First-principles data

With r2SCAN, we obtain for Fe5Co2Pt2Ni (P4mm) a calculated band gap E<sub>g</sub> of 0.00 eV.
With PBEsol, we obtain for the (11-20) face of Si<sub>3</sub>CGe<sub>2</sub> (P3m1) (thickness t = 7.3 Å) a N(E) within ~0.2 eV of E<sub>F</sub> of 0.246 states/eV per atom.
With LDA, we obtain for a neutral Cu vacancy in Ca3Cu2Zn2Sb4 (P-3m1) (44-atom cell) a N(E) within ~0.4 eV of E<sub>F</sub> of 0.125 states/eV per atom.
With PET-OMat-S (machine-learned potential), we obtain for substitutional Co on the Pt site (site 1 of 3) in Pt<sub>5</sub>Al (Cmmm) (1 of 30 replaced) an energy of substitution of 0.06 eV.